Computed values

When a neutral O monovacancy (VO) (site 4 of 6) in Hf3NbO8 in Pmm2, no. 25 (cell size N_atoms = 24) is calculated with GGA-PBE (remark: doubtful), the near-Fermi-level density of states (DOS, window half-width ≈ 0.4 eV) is 0.209 states/eV per atom.